DFT results

Q: What does rev-vdW-DF2 give for O1-cobalt dioxide (P-3m1)?
A: The net magnetization is 0.2 μB/atom.

Task: estimate the DFT (PBE) result for an indium atom occupying a zinc lattice site (InZn) in Na2ZnGeO4 (C2/m) (1 in 4).
Answer: unit-cell edge length a 11.02 angstrom, lattice parameter b 3.082 angstrom, length of lattice vector c 5.405 angstrom, ⟨d⟩ from the doped site to its 6 NNs 2.197 angstrom and change in cell volume per atom 4.528 %

Task: estimate the AM05 result for a titanium atom occupying a tantalum lattice site (TiTa) in ordered Ta0.5Nb0.5P (Imm2) (20% Ti).
Answer: calculated gap between the highest occupied and lowest unoccupied levels 0.000 eV

Task: estimate the DFT (PBEsol) result for a neutral Pt vacancy (next to 1 Ir, 2 Ni, 1 Pt and 6 Si) in IrPt2Ni5Si8 (Pm) (32-atom cell, from the pure elements).
Answer: defect formation enthalpy ΔH_f 2.3 eV

Task: estimate the DFT (PBE) result for Mn3Al (Fm-3m) (remark: not the ground state; doubtful: the run may have ended in a false, metastable or unconverged electronic or spin state).
Answer: electronic DOS in a window of about ±0.2 eV centered on the Fermi energy 1.345 states/eV per atom, average electron speed at the Fermi level 1.539 10⁵ m/s, spin polarisation near the Fermi level 23.04 % and maximum local spin moment 0.978 μ_B

Task: estimate the DFT (PBE) result for ordered Ba0.5Sr0.5TiO3 (P4mm).
Answer: E_f -3.1 eV/atom

Q: What does DFT (PBEsol) give for Ge substituting for Ti in rutile TiO2 (P42/mnm) (1 in 8) (remark: doubtful)?
A: The calculated maximum gap around the Fermi energy is 1.744 eV.
Measurements on undoped TiO2 (rutile, P42/mnm) find a band gap of 3.03 eV (bulk).

Task: estimate the DFT (PBE) result for B3 aluminum arsenide(1 1 0) surface (4.0 Å film).
Answer: ionization potential (IP) 5.6 eV
When AlAs (F-43m) is measured, the ionisation energy is 6 eV.